{"compound": "La3Au2In3", "space_group": "P-62m", "method": "r2SCAN", "elastic shear modulus [GPa]": 22.2, "Young's modulus [GPa]": 59.7, "Poisson coefficient": 0.35, "density [g/cm3]": 8.64, "bulk modulus of elasticity [GPa]": 64.2, "A^U": 1.1}
{"compound": "ScCoRhIn", "space_group": "F-43m", "method": "r2SCAN", "net magnetization [μB per atom]": 0.00}
{"compound": "Fe2Pd8Au", "space_group": "Immm", "method": "r2SCAN", "N_3d(E_F) of Fe in states/(eV·Fe atom)": 0.54, "N_4d(E_F) of Pd in states/(eV·Pd atom)": 0.32, "N_5d(E_F) of Au in states/(eV·Au atom)": 0.17}
{"compound": "Ti3Zn4Ga2", "space_group": "C2/m", "method": "r2SCAN", "ρλ figure of merit along the worst transport axis [×10⁻¹⁶ Ω m²]": 30.9}
{"compound": "Heusler ScPd2Sn", "space_group": "Fm-3m", "method": "r2SCAN", "optical absorption per unit volume of a small spherical particle in water between 400 and 700 nm [μm²/μm³]": 18, "optical absorption per unit volume of a small spherical particle in water between 700 and 1350 nm [μm²/μm³]": 6.3}
{"compound": "Mg8Pd2Sn", "space_group": "Imm2", "method": "r2SCAN", "average Mg Bader charge [e]": 1.41, "average Pd Bader charge [e]": -4.05, "average Sn Bader charge [e]": -3.14}
{"compound": "CaYIn", "space_group": "P63/mmc", "method": "r2SCAN", "average Bader volume of Ca [Å^3]": 16.3, "average Bader volume of Y [Å^3]": 21.2, "average Bader volume of In [Å^3]": 50.0}
{"compound": "Na2Ta4O11", "space_group": "R-3c", "method": "r2SCAN", "m_e* (DOS) [m0]": 6.6, "effective density of states in the conduction band at 300 K [cm⁻³]": 4.3e+20, "energy separation to the next conduction band [eV]": 0.00, "effective mass of a hole (m*_h) [m0]": 3.8, "m*_DOS,h [m0]": 5.8, "effective density of states in the valence band at 300 K [cm⁻³]": 3.5e+20}
{"compound": "RhPtCu3", "space_group": "C2/m", "method": "r2SCAN", "computed band-gap energy [eV]": 0.00}
{"compound": "La3ScNi8", "space_group": "R3m", "method": "r2SCAN", "optical absorption per unit volume of a small spherical particle in water between 400 and 700 nm [μm²/μm³]": 12, "optical absorption per unit volume of a small spherical particle in water between 700 and 1350 nm [μm²/μm³]": 4.0}
{"compound": "Ni(N2H4)3(NO3)2", "space_group": "P-3c1", "method": "r²SCAN+rVV10", "net magnetization [μB per atom]": 0.00}
{"compound": "Ta5Nb2Fe", "space_group": "Pbam", "method": "r2SCAN", "formation energy [eV atom⁻¹]": 0.03}
{"compound": "Zn2Mn3O8", "space_group": "P63mc", "method": "r²SCAN+U", "onset of opposite-spin states below the top of the valence band [eV]": 0.16, "opposite-spin conduction band edge above the CBM [eV]": 0.75}
{"compound": "LaPd8Pt4", "space_group": "I4/mmm", "method": "r2SCAN", "electron occupation of the 5d subshell per platinum atom": 8.9, "DOS-weighted average of E − E_F over occupied Pt 5d states [eV]": -3.33}
{"compound": "Fe3Ga2Si3", "space_group": "P-1", "method": "r2SCAN", "stiffness coefficient c44 [GPa]": 122, "stiffness coefficient c55 [GPa]": 128, "stiffness coefficient c66 [GPa]": 124, "stiffness coefficient c14 [GPa]": 1.9, "stiffness coefficient c15 [GPa]": 7.8, "stiffness coefficient c16 [GPa]": 3.3}
{"compound": "Sc2HfPd", "space_group": "P4/mmm", "method": "r2SCAN", "ε″ (interband, 0.5 eV)": 86, "ε″ (interband, 0.75 eV)": 46, "ε″ (interband, 1 eV)": 39, "ε″ (interband, 1.25 eV)": 39, "ε″ (interband, 1.5 eV)": 27, "ε″ (interband, 2 eV)": 13}
{"compound": "Hf6Si2P", "space_group": "P-62m", "method": "r2SCAN", "lightness in the CIE L*a*b* color space": 82, "colour parameter a*": -4, "CIELAB b*": 11, "metric chroma C*_ab": 12}
{"compound": "C22H28CoN2O10", "space_group": "P-1", "method": "HSE06", "computed E_g (direct) [eV]": 3.22}
{"compound": "Hf3Mn3Ge2Si", "space_group": "P-62m", "method": "r2SCAN", "remark": "metallic, and in good metals electrons carry most of the heat", "Pugh ratio (K/G)": 1.51, "longitudinal sound velocity v_L [km s⁻¹]": 5.07, "transverse wave speed c_T [km s⁻¹]": 3.01, "Debye velocity [km s⁻¹]": 3.33, "Debye characteristic temperature [K]": 392, "minimal lattice thermal conductivity (k_min) [W/m-K]": 0.96}
{"compound": "Ba2Au6Si3", "space_group": "P-62m", "method": "r2SCAN", "ρλ figure of merit along the worst transport axis [×10⁻¹⁶ Ω m²]": 23.4}
{"compound": "CaPbCdO2Cl2", "space_group": "Cm", "method": "r2SCAN", "formation energy [eV atom⁻¹]": -1.91}
{"compound": "Y8As3PSe4", "space_group": "R-3m", "method": "r2SCAN", "bare conduction-electron plasma energy E_p [eV]": 4.45, "lowest bare plasma energy over all polarisations [eV]": 4.01, "first (lowest) plasmon energy [eV]": 1.73, "width of the transparent region above the plasmon frequency [eV]": 0.40, "solar absorptance α_s (opaque) [%]": 54, "luminous transmittance T_lum for a 10 nm thin film [%]": 77}
{"compound": "Nb7Fe6B8", "space_group": "P6/m", "method": "r2SCAN", "smallest boron–boron separation d_min [Å]": 1.84, "NN Fe–B separation [Å]": 2.18, "NN Nb–B separation [Å]": 2.39}
{"compound": "La3AcO4Cl4", "space_group": "Pmm2", "method": "r2SCAN", "m*_h,a [m0]": 2.1, "m_h* along b [m0]": 2.2, "hole effective mass along [001] [m0]": 4.0}